DFT results

Task: estimate the a collision-limit estimate on ωB97M(2)//PBE0-D3(BJ) result for the gas-phase reaction LaF2 → LaF + F (remark: not checked against measurements).
Answer: log10 of an upper bound on the high-pressure rate constant in s⁻¹ (200 °C) -55.3, log10 of an upper bound on the high-pressure rate constant in s⁻¹ (300 °C) -43.0 and log10 of an upper bound on the high-pressure rate constant in s⁻¹ (400 °C) -34.3

Task: estimate the a collision-limit estimate on PBE0-D3(BJ) result for the gas-phase reaction TiH(NMe2)3 → Ti(NMe2)3 + H (remark: not checked against measurements).
Answer: log10 of an upper bound on the high-pressure rate constant in s⁻¹ (200 °C) -13.2, log10 of an upper bound on the high-pressure rate constant in s⁻¹ (300 °C) -8.0 and log10 of an upper bound on the high-pressure rate constant in s⁻¹ (400 °C) -4.3

Q: What does a collision-limit estimate on CCSD(T)//PBE0-D3(BJ) give for the gas-phase reaction [BH2I]2 → 2 BH2I (remark: not checked against measurements)?
A: The log10 of an upper bound on the high-pressure rate constant in s⁻¹ (200 °C) is 7.3, the log10 of an upper bound on the high-pressure rate constant in s⁻¹ (300 °C) is 9.2 and the log10 of an upper bound on the high-pressure rate constant in s⁻¹ (400 °C) is 10.6.

Q: What does a collision-limit estimate on r2SCAN-D4//PBE0-D3(BJ) give for the gas-phase reaction SnMe3(NiPr2) → SnMe3 + NiPr2 (remark: not checked against measurements)?
A: The log10 of an upper bound on the high-pressure rate constant in s⁻¹ (200 °C) is -5.4, the log10 of an upper bound on the high-pressure rate constant in s⁻¹ (300 °C) is -1.0 and the log10 of an upper bound on the high-pressure rate constant in s⁻¹ (400 °C) is 2.0.

Q: What does a collision-limit estimate on CCSD(T)//PBE0-D3(BJ) give for the gas-phase reaction [GaF]2 → 2 GaF (remark: not checked against measurements)?
A: The log10 of an upper bound on the high-pressure rate constant in s⁻¹ (200 °C) is 7.0, the log10 of an upper bound on the high-pressure rate constant in s⁻¹ (300 °C) is 8.6 and the log10 of an upper bound on the high-pressure rate constant in s⁻¹ (400 °C) is 9.7.

Q: What does a collision-limit estimate on ωB97M-V//PBE0-D3(BJ) give for the gas-phase reaction TaBr2 → TaBr + Br (remark: not checked against measurements; a ground state's spin is unsure; spin-orbit coupling is treated only roughly)?
A: The log10 of an upper bound on the high-pressure rate constant in s⁻¹ (200 °C) is -31.7, the log10 of an upper bound on the high-pressure rate constant in s⁻¹ (300 °C) is -23.3 and the log10 of an upper bound on the high-pressure rate constant in s⁻¹ (400 °C) is -17.4.

Task: estimate the a collision-limit estimate on PBE0-D3(BJ) result for the gas-phase reaction TeH(SiH3) → TeH + SiH3 (remark: not checked against measurements; spin-orbit coupling is treated only roughly).
Answer: log10 of an upper bound on the high-pressure rate constant in s⁻¹ (200 °C) -11.7, log10 of an upper bound on the high-pressure rate constant in s⁻¹ (300 °C) -6.8 and log10 of an upper bound on the high-pressure rate constant in s⁻¹ (400 °C) -3.3

Q: What does a collision-limit estimate on CCSD(T)//PBE0-D3(BJ) give for the gas-phase reaction HfCl3(dmp) → HfCl3 + dmp (dmp: 3-dimethylaminopropyl) (remark: not checked against measurements)?
A: The log10 of an upper bound on the high-pressure rate constant in s⁻¹ (200 °C) is -23.5, the log10 of an upper bound on the high-pressure rate constant in s⁻¹ (300 °C) is -15.7 and the log10 of an upper bound on the high-pressure rate constant in s⁻¹ (400 °C) is -10.3.

Q: What does a collision-limit estimate on PBE0-D3(BJ) give for the gas-phase reaction Cr(vtms)(CO)5 → Cr(CO)5 + SiMe3(vinyl) (vtms: vinyltrimethylsilane) (remark: not checked against measurements)?
A: The log10 of an upper bound on the high-pressure rate constant in s⁻¹ (200 °C) is 7.1, the log10 of an upper bound on the high-pressure rate constant in s⁻¹ (300 °C) is 9.4 and the log10 of an upper bound on the high-pressure rate constant in s⁻¹ (400 °C) is 10.9.

Task: estimate the a collision-limit estimate on PBE0-D3(BJ) result for the gas-phase reaction Ti(CF3)Cl3 → TiCl3 + CF3 (remark: not checked against measurements).
Answer: log10 of an upper bound on the high-pressure rate constant in s⁻¹ (200 °C) -0.5, log10 of an upper bound on the high-pressure rate constant in s⁻¹ (300 °C) 2.9 and log10 of an upper bound on the high-pressure rate constant in s⁻¹ (400 °C) 5.3

Q: What does a collision-limit estimate on r2SCAN-D4//PBE0-D3(BJ) give for the gas-phase reaction SeH(OiPr) → SeH + OiPr (remark: not checked against measurements)?
A: The log10 of an upper bound on the high-pressure rate constant in s⁻¹ (200 °C) is -4.7, the log10 of an upper bound on the high-pressure rate constant in s⁻¹ (300 °C) is -0.8 and the log10 of an upper bound on the high-pressure rate constant in s⁻¹ (400 °C) is 2.0.

Task: estimate the a collision-limit estimate on PBE0-D3(BJ) result for the gas-phase reaction COF2 → COF + F (remark: not checked against measurements).
Answer: log10 of an upper bound on the high-pressure rate constant in s⁻¹ (200 °C) -37.7, log10 of an upper bound on the high-pressure rate constant in s⁻¹ (300 °C) -28.0 and log10 of an upper bound on the high-pressure rate constant in s⁻¹ (400 °C) -21.2

Q: What does a collision-limit estimate on r2SCAN-D4//PBE0-D3(BJ) give for the gas-phase reaction MnCl(CO)5 → MnCl(CO)4 + CO (remark: not checked against measurements)?
A: The log10 of an upper bound on the high-pressure rate constant in s⁻¹ (200 °C) is 4.6, the log10 of an upper bound on the high-pressure rate constant in s⁻¹ (300 °C) is 7.1 and the log10 of an upper bound on the high-pressure rate constant in s⁻¹ (400 °C) is 8.7.

Q: What does a collision-limit estimate on r2SCAN-D4//PBE0-D3(BJ) give for the gas-phase reaction WO(OH)4 → WO(OH)3 + OH (remark: not checked against measurements)?
A: The log10 of an upper bound on the high-pressure rate constant in s⁻¹ (200 °C) is -26.2, the log10 of an upper bound on the high-pressure rate constant in s⁻¹ (300 °C) is -18.4 and the log10 of an upper bound on the high-pressure rate constant in s⁻¹ (400 °C) is -13.0.

Task: estimate the a collision-limit estimate on r2SCAN-D4//PBE0-D3(BJ) result for the gas-phase reaction SeH(OMe) → SeH + OMe (remark: not checked against measurements).
Answer: log10 of an upper bound on the high-pressure rate constant in s⁻¹ (200 °C) -4.3, log10 of an upper bound on the high-pressure rate constant in s⁻¹ (300 °C) -0.5 and log10 of an upper bound on the high-pressure rate constant in s⁻¹ (400 °C) 2.1

Q: What does a collision-limit estimate on ωB97M(2)//PBE0-D3(BJ) give for the gas-phase reaction SiMe2(OH)2 → SiMe(OH)2 + Me (remark: not checked against measurements)?
A: The log10 of an upper bound on the high-pressure rate constant in s⁻¹ (200 °C) is -25.5, the log10 of an upper bound on the high-pressure rate constant in s⁻¹ (300 °C) is -17.8 and the log10 of an upper bound on the high-pressure rate constant in s⁻¹ (400 °C) is -12.4.

Task: estimate the a collision-limit estimate on r2SCAN-D4//PBE0-D3(BJ) result for the gas-phase reaction [Hf(vinyl)4]2 → 2 Hf(vinyl)4 (remark: not checked against measurements; at the collision or kT/h limit).
Answer: log10 of an upper bound on the high-pressure rate constant in s⁻¹ (200 °C) 13.0

Task: estimate the a collision-limit estimate on CCSD(T)//PBE0-D3(BJ) result for the gas-phase reaction WOCl4(NCMe) → WOCl4 + MeCN (NCMe: acetonitrile) (remark: not checked against measurements).
Answer: log10 of an upper bound on the high-pressure rate constant in s⁻¹ (200 °C) 9.6, log10 of an upper bound on the high-pressure rate constant in s⁻¹ (300 °C) 10.9 and log10 of an upper bound on the high-pressure rate constant in s⁻¹ (400 °C) 11.7

Q: What does a collision-limit estimate on ωB97M-V//PBE0-D3(BJ) give for the gas-phase reaction Cu(EtCp)2 → Cu(EtCp) + EtCp (remark: not checked against measurements; the functionals disagree widely)?
A: The log10 of an upper bound on the high-pressure rate constant in s⁻¹ (200 °C) is -1.0, the log10 of an upper bound on the high-pressure rate constant in s⁻¹ (300 °C) is 2.7 and the log10 of an upper bound on the high-pressure rate constant in s⁻¹ (400 °C) is 5.4.

Q: What does a collision-limit estimate on r2SCAN-D4//PBE0-D3(BJ) give for the gas-phase reaction SnCl2(OH)2 → SnCl2(OH) + OH (remark: not checked against measurements)?
A: The log10 of an upper bound on the high-pressure rate constant in s⁻¹ (200 °C) is -19.6, the log10 of an upper bound on the high-pressure rate constant in s⁻¹ (300 °C) is -13.0 and the log10 of an upper bound on the high-pressure rate constant in s⁻¹ (400 °C) is -8.4.

Q: What does a collision-limit estimate on r2SCAN-D4//PBE0-D3(BJ) give for the gas-phase reaction TaF4(NMe2) → TaF4 + NMe2 (remark: not checked against measurements)?
A: The log10 of an upper bound on the high-pressure rate constant in s⁻¹ (200 °C) is -18.0, the log10 of an upper bound on the high-pressure rate constant in s⁻¹ (300 °C) is -11.5 and the log10 of an upper bound on the high-pressure rate constant in s⁻¹ (400 °C) is -6.9.

Task: estimate the a collision-limit estimate on ωB97M(2)//PBE0-D3(BJ) result for the gas-phase reaction GaMe2F → GaMeF + Me (remark: not checked against measurements).
Answer: log10 of an upper bound on the high-pressure rate constant in s⁻¹ (200 °C) -17.0, log10 of an upper bound on the high-pressure rate constant in s⁻¹ (300 °C) -10.9 and log10 of an upper bound on the high-pressure rate constant in s⁻¹ (400 °C) -6.5

Q: What does a collision-limit estimate on CCSD(T)//PBE0-D3(BJ) give for the gas-phase reaction ZnCl2(NH2Me) → ZnCl2 + MeNH2 (remark: not checked against measurements)?
A: The log10 of an upper bound on the high-pressure rate constant in s⁻¹ (200 °C) is 5.2, the log10 of an upper bound on the high-pressure rate constant in s⁻¹ (300 °C) is 7.1 and the log10 of an upper bound on the high-pressure rate constant in s⁻¹ (400 °C) is 8.5.

Task: estimate the a collision-limit estimate on CCSD(T)//PBE0-D3(BJ) result for the gas-phase reaction SbI → Sb + I (remark: not checked against measurements).
Answer: log10 of an upper bound on the high-pressure rate constant in s⁻¹ (200 °C) -6.5, log10 of an upper bound on the high-pressure rate constant in s⁻¹ (300 °C) -2.9 and log10 of an upper bound on the high-pressure rate constant in s⁻¹ (400 °C) -0.3

Q: What does a collision-limit estimate on r2SCAN-D4//PBE0-D3(BJ) give for the gas-phase reaction [Ta(OEt)5]2 → 2 Ta(OEt)5 (remark: not checked against measurements)?
A: The log10 of an upper bound on the high-pressure rate constant in s⁻¹ (200 °C) is 5.5, the log10 of an upper bound on the high-pressure rate constant in s⁻¹ (300 °C) is 8.3 and the log10 of an upper bound on the high-pressure rate constant in s⁻¹ (400 °C) is 10.2.

Task: estimate the a collision-limit estimate on PBE0-D3(BJ) result for the gas-phase reaction Sn(SiCl3)Cl3 → SnCl3 + SiCl3 (remark: not checked against measurements).
Answer: log10 of an upper bound on the high-pressure rate constant in s⁻¹ (200 °C) -7.2, log10 of an upper bound on the high-pressure rate constant in s⁻¹ (300 °C) -2.5 and log10 of an upper bound on the high-pressure rate constant in s⁻¹ (400 °C) 0.8

Task: estimate the a collision-limit estimate on ωB97M(2)//PBE0-D3(BJ) result for the gas-phase reaction ZnCl2(C2H4) → ZnCl2 + C2H4 (remark: not checked against measurements; a ligand is only loosely held).
Answer: log10 of an upper bound on the high-pressure rate constant in s⁻¹ (200 °C) 12.5

Q: What does a collision-limit estimate on r2SCAN-D4//PBE0-D3(BJ) give for the gas-phase reaction CdEt2 → CdEt + Et (remark: not checked against measurements)?
A: The log10 of an upper bound on the high-pressure rate constant in s⁻¹ (200 °C) is -2.5, the log10 of an upper bound on the high-pressure rate constant in s⁻¹ (300 °C) is 1.3 and the log10 of an upper bound on the high-pressure rate constant in s⁻¹ (400 °C) is 4.0.

Q: What does a collision-limit estimate on ωB97M(2)//PBE0-D3(BJ) give for the gas-phase reaction Pd(dmae)2 → Pd(dmae) + dmae (dmae: 2-dimethylaminoethoxo) (remark: not checked against measurements; far from the other functionals)?
A: The log10 of an upper bound on the high-pressure rate constant in s⁻¹ (200 °C) is -25.0, the log10 of an upper bound on the high-pressure rate constant in s⁻¹ (300 °C) is -16.7 and the log10 of an upper bound on the high-pressure rate constant in s⁻¹ (400 °C) is -10.8.

Task: estimate the a collision-limit estimate on PBE0-D3(BJ) result for the gas-phase reaction TiH3 → TiH2 + H (remark: not checked against measurements).
Answer: log10 of an upper bound on the high-pressure rate constant in s⁻¹ (200 °C) -9.8, log10 of an upper bound on the high-pressure rate constant in s⁻¹ (300 °C) -5.3 and log10 of an upper bound on the high-pressure rate constant in s⁻¹ (400 °C) -2.1

Task: estimate the a collision-limit estimate on r2SCAN-D4//PBE0-D3(BJ) result for the gas-phase reaction Sn(NH2)3(NMe2) → Sn(NH2)2(NMe2) + NH2 (remark: not checked against measurements).
Answer: log10 of an upper bound on the high-pressure rate constant in s⁻¹ (200 °C) -10.0, log10 of an upper bound on the high-pressure rate constant in s⁻¹ (300 °C) -5.0 and log10 of an upper bound on the high-pressure rate constant in s⁻¹ (400 °C) -1.5

Task: estimate the a collision-limit estimate on CCSD(T)//PBE0-D3(BJ) result for the gas-phase reaction SiMe3(OCH2CF3) → SiMe3 + OCH2CF3 (remark: not checked against measurements).
Answer: log10 of an upper bound on the high-pressure rate constant in s⁻¹ (200 °C) -36.1, log10 of an upper bound on the high-pressure rate constant in s⁻¹ (300 °C) -26.3 and log10 of an upper bound on the high-pressure rate constant in s⁻¹ (400 °C) -19.4